Calculated properties

1. TiMoGe₂Si₂ (space group C2, no. 5): DFT (PBEsol) lattice constant a 4.760 Å, lattice constant b 8.372 Å, lattice constant c 4.926 Å, density 6.654 g/cm³, mean distance to the nearest neighbour 2.548 Å, β of the conventional cell 118.6 °
2. ordered Hf₀.₅Zr₀.₅N (space group P4/mmm, no. 123): DFT (PBE) lattice constant a 3.231 Å, lattice constant c 4.570 Å
3. K₂Sb₄S₇ (space group C2/c, no. 15), antimony-site lead (Pb_Sb) (4-fold site), 1 out of 8: DFT (r2SCAN) lattice constant a 10.36 Å, lattice constant b 7.900 Å, lattice constant c 17.88 Å, mean distance from the doped site to its 4 nearest neighbours 2.856 Å, change in volume per atom 0.131 %
4. ordered Ta₀.₆Nb₀.₄C (space group Cm, no. 8): DFT (PBEsol) lattice constant a 12.59 Å, lattice constant b 3.026 Å, lattice constant c 5.965 Å, density 11.55 g/cm³, mean distance to the nearest neighbour 2.252 Å, β of the conventional cell 94.04 °